r²SCAN predicts that orthorhombic Ga4CuIrSr2 [No. 38] has an intraband plasma frequency of 3.84 eV, a v_F,rms of 5.02 ×10⁵ m/s, a ρλ of 18.1 ×10⁻¹⁶ Ω m², a ħω_p,min of 3.25 eV, a largest principal plasma frequency of 4.75 eV and a resistivity–mean free path product along the best axis of 12.7 ×10⁻¹⁶ Ω m². r²SCAN predicts that orthorhombic Pd9Hf5P7 [No. 38] has an intraband plasma frequency of 1.46 eV, a v_F,rms of 2.22 ×10⁵ m/s, a ρλ of 57.2 ×10⁻¹⁶ Ω m², a ħω_p,min of 0.96 eV, a largest principal plasma frequency of 1.67 eV and a resistivity–mean free path product along the best axis of 45.0 ×10⁻¹⁶ Ω m². r²SCAN predicts that orthorhombic Au3Ba2As [No. 69] has an intraband plasma frequency of 2.69 eV, a v_F,rms of 4.91 ×10⁵ m/s, a ρλ of 40.2 ×10⁻¹⁶ Ω m², a ħω_p,min of 1.13 eV, a largest principal plasma frequency of 3.21 eV and a resistivity–mean free path product along the best axis of 28.6 ×10⁻¹⁶ Ω m². r²SCAN predicts that tetragonal GaTa5Ge2 [No. 140] has an intraband plasma frequency of 2.46 eV, a v_F,rms of 4.87 ×10⁵ m/s, a ρλ of 41.1 ×10⁻¹⁶ Ω m², a ħω_p,min of 2.41 eV, a largest principal plasma frequency of 2.55 eV and a resistivity–mean free path product along the best axis of 39.7 ×10⁻¹⁶ Ω m². r²SCAN gives rhombohedral PdCo2NiTe6 [No. 146] an intraband plasma frequency of 3.06 eV, a v_F,rms of 3.89 ×10⁵ m/s, a ρλ of 23.0 ×10⁻¹⁶ Ω m², a ħω_p,min of 2.87 eV, a largest principal plasma frequency of 3.40 eV and a resistivity–mean free path product along the best axis of 20.2 ×10⁻¹⁶ Ω m². r²SCAN predicts that monoclinic ZrCu2TeSeS [No. 12] has an intraband plasma frequency of 0.37 eV, a v_F,rms of 1.66 ×10⁵ m/s, a ρλ of 661 ×10⁻¹⁶ Ω m², a ħω_p,min of 0.19 eV, a largest principal plasma frequency of 0.54 eV and a resistivity–mean free path product along the best axis of 337 ×10⁻¹⁶ Ω m². r²SCAN gives La6CoNiAg2 [R-3] an intraband plasma frequency of 2.47 eV, a v_F,rms of 2.53 ×10⁵ m/s, a ρλ of 22.3 ×10⁻¹⁶ Ω m², a ħω_p,min of 2.16 eV, a largest principal plasma frequency of 2.61 eV and a resistivity–mean free path product along the best axis of 20.3 ×10⁻¹⁶ Ω m². r²SCAN predicts that orthorhombic Al2Ga3Sr3 [No. 63] has an intraband plasma frequency of 2.45 eV, a v_F,rms of 4.45 ×10⁵ m/s, a ρλ of 37.8 ×10⁻¹⁶ Ω m², a ħω_p,min of 1.60 eV, a largest principal plasma frequency of 3.23 eV and a resistivity–mean free path product along the best axis of 22.1 ×10⁻¹⁶ Ω m². r²SCAN gives Hf2Cr4Zn3C3 [C2/c] an intraband plasma frequency of 1.38 eV, a v_F,rms of 1.44 ×10⁵ m/s, a ρλ of 42.3 ×10⁻¹⁶ Ω m², a ħω_p,min of 1.31 eV, a largest principal plasma frequency of 1.50 eV and a resistivity–mean free path product along the best axis of 38.6 ×10⁻¹⁶ Ω m². r²SCAN predicts that trigonal In6IrSr2 [No. 164] has an intraband plasma frequency of 3.46 eV, a v_F,rms of 5.28 ×10⁵ m/s, a ρλ of 24.2 ×10⁻¹⁶ Ω m², a ħω_p,min of 3.44 eV, a largest principal plasma frequency of 3.47 eV and a resistivity–mean free path product along the best axis of 24.0 ×10⁻¹⁶ Ω m². r²SCAN+rVV10 predicts that PdPtTe4 [P2/m] has an intraband plasma frequency of 4.41 eV, a v_F,rms of 6.28 ×10⁵ m/s, a ρλ of 17.5 ×10⁻¹⁶ Ω m², a ħω_p,min of 4.11 eV, a largest principal plasma frequency of 4.65 eV and a resistivity–mean free path product along the best axis of 16.6 ×10⁻¹⁶ Ω m². r²SCAN+U predicts that monoclinic V3P4O14 [No. 14] has an intraband plasma frequency of 0.22 eV, a v_F,rms of 0.19 ×10⁵ m/s, a ρλ of 216 ×10⁻¹⁶ Ω m², a ħω_p,min of 0.07 eV, a largest principal plasma frequency of 0.33 eV and a resistivity–mean free path product along the best axis of 103 ×10⁻¹⁶ Ω m². r²SCAN gives orthorhombic Mg5Sc6Ge [No. 65] an intraband plasma frequency of 2.12 eV, a v_F,rms of 2.20 ×10⁵ m/s, a ρλ of 26.3 ×10⁻¹⁶ Ω m², a ħω_p,min of 1.84 eV, a largest principal plasma frequency of 2.47 eV and a resistivity–mean free path product along the best axis of 20.1 ×10⁻¹⁶ Ω m². r²SCAN+rVV10 gives orthorhombic La5Si2Bi2 [No. 64] an intraband plasma frequency of 1.57 eV, a v_F,rms of 2.05 ×10⁵ m/s, a ρλ of 44.9 ×10⁻¹⁶ Ω m², a ħω_p,min of 1.40 eV, a largest principal plasma frequency of 1.78 eV and a resistivity–mean free path product along the best axis of 34.9 ×10⁻¹⁶ Ω m². r²SCAN gives A15 RhV3 an intraband plasma frequency of 3.81 eV, a v_F,rms of 3.96 ×10⁵ m/s and a ρλ of 13.8 ×10⁻¹⁶ Ω m². r²SCAN gives tetragonal AuAgTiHf [No. 99] an intraband plasma frequency of 3.51 eV, a v_F,rms of 3.99 ×10⁵ m/s, a ρλ of 16.9 ×10⁻¹⁶ Ω m², a ħω_p,min of 2.89 eV, a largest principal plasma frequency of 3.78 eV and a resistivity–mean free path product along the best axis of 14.4 ×10⁻¹⁶ Ω m². r²SCAN gives tetragonal GaAu3La2Ge4 [No. 115] an intraband plasma frequency of 3.13 eV, a v_F,rms of 5.80 ×10⁵ m/s, a ρλ of 32.3 ×10⁻¹⁶ Ω m², a ħω_p,min of 2.38 eV, a largest principal plasma frequency of 3.45 eV and a resistivity–mean free path product along the best axis of 27.4 ×10⁻¹⁶ Ω m². r²SCAN gives monoclinic CrWY2C3 [No. 8] an intraband plasma frequency of 2.51 eV, a v_F,rms of 2.81 ×10⁵ m/s, a ρλ of 24.3 ×10⁻¹⁶ Ω m², a ħω_p,min of 1.58 eV, a largest principal plasma frequency of 3.16 eV and a resistivity–mean free path product along the best axis of 16.7 ×10⁻¹⁶ Ω m². r²SCAN gives triclinic Zn8Au3Cu3 [No. 2] an intraband plasma frequency of 6.16 eV, a v_F,rms of 9.09 ×10⁵ m/s, a ρλ of 12.5 ×10⁻¹⁶ Ω m², a ħω_p,min of 5.40 eV, a largest principal plasma frequency of 6.97 eV and a resistivity–mean free path product along the best axis of 10.1 ×10⁻¹⁶ Ω m². r²SCAN gives La2Ni3AlGe4 [P-4m2] an intraband plasma frequency of 4.13 eV, a v_F,rms of 5.11 ×10⁵ m/s, a ρλ of 16.1 ×10⁻¹⁶ Ω m², a ħω_p,min of 2.37 eV, a largest principal plasma frequency of 4.77 eV and a resistivity–mean free path product along the best axis of 12.4 ×10⁻¹⁶ Ω m². r²SCAN predicts that rhombohedral Zn6CuPd [No. 166] has an intraband plasma frequency of 8.62 eV, a v_F,rms of 13.4 ×10⁵ m/s, a ρλ of 8.99 ×10⁻¹⁶ Ω m², a ħω_p,min of 8.23 eV, a largest principal plasma frequency of 8.81 eV and a resistivity–mean free path product along the best axis of 8.60 ×10⁻¹⁶ Ω m². r²SCAN predicts that orthorhombic AlGaRuNi [No. 47] has an intraband plasma frequency of 4.85 eV, a v_F,rms of 7.02 ×10⁵ m/s, a ρλ of 16.5 ×10⁻¹⁶ Ω m², a ħω_p,min of 4.71 eV, a largest principal plasma frequency of 5.04 eV and a resistivity–mean free path product along the best axis of 15.7 ×10⁻¹⁶ Ω m². r²SCAN gives orthorhombic Ag5Ca2 [No. 72] an intraband plasma frequency of 4.40 eV, a v_F,rms of 6.40 ×10⁵ m/s, a ρλ of 17.2 ×10⁻¹⁶ Ω m², a ħω_p,min of 4.17 eV, a largest principal plasma frequency of 4.74 eV and a resistivity–mean free path product along the best axis of 15.6 ×10⁻¹⁶ Ω m². r²SCAN gives tetragonal Ir6NiFe [No. 123] an intraband plasma frequency of 4.56 eV, a v_F,rms of 3.32 ×10⁵ m/s, a ρλ of 9.11 ×10⁻¹⁶ Ω m², a ħω_p,min of 4.50 eV, a largest principal plasma frequency of 4.67 eV and a resistivity–mean free path product along the best axis of 8.88 ×10⁻¹⁶ Ω m². r²SCAN predicts that Sc5Ag2 [Ibam] has an intraband plasma frequency of 1.32 eV, a v_F,rms of 1.44 ×10⁵ m/s, a ρλ of 45.6 ×10⁻¹⁶ Ω m², a ħω_p,min of 1.27 eV, a largest principal plasma frequency of 1.38 eV and a resistivity–mean free path product along the best axis of 41.3 ×10⁻¹⁶ Ω m². r²SCAN predicts that triclinic Au3CuPd8 [No. 1] has an intraband plasma frequency of 4.38 eV, a v_F,rms of 3.25 ×10⁵ m/s, a ρλ of 11.4 ×10⁻¹⁶ Ω m², a ħω_p,min of 3.98 eV, a largest principal plasma frequency of 4.84 eV and a resistivity–mean free path product along the best axis of 9.65 ×10⁻¹⁶ Ω m². r²SCAN predicts that monoclinic Au3Mg9Ca [No. 12] has an intraband plasma frequency of 5.00 eV, a v_F,rms of 7.09 ×10⁵ m/s, a ρλ of 15.3 ×10⁻¹⁶ Ω m², a ħω_p,min of 4.78 eV, a largest principal plasma frequency of 5.17 eV and a resistivity–mean free path product along the best axis of 14.3 ×10⁻¹⁶ Ω m². r²SCAN predicts that monoclinic TaTi5C6 [No. 12] has an intraband plasma frequency of 4.73 eV, a v_F,rms of 6.98 ×10⁵ m/s, a ρλ of 15.5 ×10⁻¹⁶ Ω m², a ħω_p,min of 4.70 eV, a largest principal plasma frequency of 4.79 eV and a resistivity–mean free path product along the best axis of 15.0 ×10⁻¹⁶ Ω m². r²SCAN predicts that tetragonal MoZr5 [No. 123] has an intraband plasma frequency of 4.89 eV, a v_F,rms of 3.64 ×10⁵ m/s, a ρλ of 8.01 ×10⁻¹⁶ Ω m², a ħω_p,min of 3.41 eV, a largest principal plasma frequency of 5.49 eV and a resistivity–mean free path product along the best axis of 6.34 ×10⁻¹⁶ Ω m². r²SCAN gives rhombohedral AlCu2PdSc4 [No. 166] an intraband plasma frequency of 3.93 eV, a v_F,rms of 3.83 ×10⁵ m/s, a ρλ of 13.1 ×10⁻¹⁶ Ω m², a ħω_p,min of 3.28 eV, a largest principal plasma frequency of 4.22 eV and a resistivity–mean free path product along the best axis of 11.6 ×10⁻¹⁶ Ω m². r²SCAN predicts that rhombohedral In4MgSc2Y [No. 166] has an intraband plasma frequency of 3.89 eV, a v_F,rms of 4.88 ×10⁵ m/s, a ρλ of 16.9 ×10⁻¹⁶ Ω m², a ħω_p,min of 3.78 eV, a largest principal plasma frequency of 4.08 eV and a resistivity–mean free path product along the best axis of 15.2 ×10⁻¹⁶ Ω m². r²SCAN gives tetragonal In2CuSc [No. 139] an intraband plasma frequency of 4.68 eV, a v_F,rms of 7.74 ×10⁵ m/s, a ρλ of 17.9 ×10⁻¹⁶ Ω m², a ħω_p,min of 3.28 eV, a largest principal plasma frequency of 5.24 eV and a resistivity–mean free path product along the best axis of 14.6 ×10⁻¹⁶ Ω m².